First-principles data

InGa₃Al₂N₆ (Pm) | HSE06 hybrid DFT | calculated widest DOS gap near the Fermi level EF: 2.703 eV | calculated E_LUMO − E_HOMO: 2.703 eV
In3Sb3Se2STe6, sheet | BLYP (remark: doubtful: the cell and its end members may not have kept one structure) | E_mix (reference: InSbSeTe₂ and InSbSTe₂ sheets of the same type): -0.685 meV atom⁻¹
Li₂TaNbO₆ (R3), neutral niobium vacancy, 40 atoms per supercell | DFT (PBE) | calculated widest DOS gap near the Fermi level EF: 2.134 eV | calculated E_LUMO − E_HOMO: 0.000 eV
IrIn₂ (Fddd), (010) face, 7.5-Å-thick slab | DFT (PBEsol) | calculated Eg: 0.00 eV
cubic perovskite BaMoO3 (Pm-3m), neutral Ba vacancy, 35-atom cell | DFT (PBEsol) | N(E) within ~0.4 eV of EF: 0.352 states/eV per atom
Hf₂CN (P4/mmm), (110) face, 4.5-Å-thick slab | rev-vdW-DF2 | surface formation energy: 2.13 J/m2
Li4AgCuSb2 (R3m), (11-20) surface, 11.5 Å film | r2SCAN+D4 | surface formation energy: 0.64 J/m2
In₂GaAl₂Sb₅ (R3m) | DFT (PBE) | c44: 20.81 GPa